DFT results

| compound | system | method | remark | Si 2p binding energy shift with respect to the same atom without the defect [eV] |
|---|---|---|---|---|
| SiO₂/4H-SiC (polar faces, model 3) | Si atom (bonded to 2 O at 1.66 Å, 1 C at 1.89 Å and 1 Si at 2.50 Å; 1.4 Å from the defect's centre; 1.2 Å into the amorphous SiO2 from the interface at the C face (000-1) of 4H-SiC) at an O vacancy (charge 0; 1.7 Å into the amorphous SiO2 from the interface at the C face (000-1) of 4H-SiC) in a stack | r2SCAN ΔSCF on HSE06 geometries | atoms' shifts narrowly missed their lab check; one small model of the interface; the frozen core made Si's shifts 12% too large in test molecules | -0.66 |